compound; system; theory; remark; frequency of the soft mode polarized along a [cm⁻¹]; soft-mode frequency (E ∥ b) [cm⁻¹]; frequency of the c-polarised soft phonon [cm⁻¹]; Δε_soft/ε_ion along a; fractional soft-mode contribution to ε_ion along b; proportion of the ionic dielectric response along c arising from the soft phonon
perovskite BaTiO3 with 1 Ga for Ti and 1 Ta for Ti in 8 formula units; lowest arrangement found, stress-free, space group Cm, pseudocubic axes a ≤ b ≤ c; r2SCAN+rVV10; "this method missed its lab check; the cell is polar, so this may be a frozen ferroelectric's response"; 146; 146; 177; 0.12; 0.12; 0.19